Relaxed structures from a DFT study of a free-standing 0.94 nm thick (112) film of Al3Hf (I4/mmm); D022 structure, 4 atomic layers

They can include metastable forms, forms that only their symmetry keeps from distorting, and reference structures, such as a clean host or a free molecule. Many lattices were held, and may come from another functional.

A film (12 Al and 4 Hf atoms), relaxed in PBEsol:
16
Lattice="5.2207 0 0 0 5.5423 0 0 0 22" pbc="T T F"
Al 0.58 0 7.354
Al 3.444 1.446 7.493
Al 3.444 4.096 7.493
Hf 0.856 2.771 7.6
Hf 2.245 0 9.681
Al 4.888 1.398 9.839
Al 4.888 4.144 9.839
Al 2.357 2.771 9.909
Al 3.672 0 12.091
Al 1.141 1.373 12.161
Al 1.141 4.169 12.161
Hf 3.783 2.771 12.319
Hf 5.173 0 14.4
Al 2.585 1.325 14.507
Al 2.585 4.217 14.507
Al 0.228 2.771 14.646

A film (12 Al and 4 Hf atoms), relaxed in r2SCAN:
16
Lattice="5.2207 0 0 0 5.5423 0 0 0 22" pbc="T T F"
Al 0.534 0 7.383
Al 3.435 1.453 7.498
Al 3.435 4.089 7.498
Hf 0.848 2.771 7.583
Hf 2.239 0 9.686
Al 4.883 1.4 9.845
Al 4.883 4.142 9.845
Al 2.354 2.771 9.899
Al 3.674 0 12.101
Al 1.146 1.371 12.155
Al 1.146 4.171 12.155
Hf 3.79 2.771 12.314
Hf 5.181 0 14.417
Al 2.593 1.318 14.502
Al 2.593 4.225 14.502
Al 0.274 2.771 14.617
